Q: What does r²SCAN+SOC give for Br2Cl2CsCu2Tl (No. 5)?
A: The calculated bandgap energy is 2.40 eV.

Q: What does GLLB-SC give for SSe3Sr4 (No. 221)?
A: The calculated bandgap energy is 4.57 eV.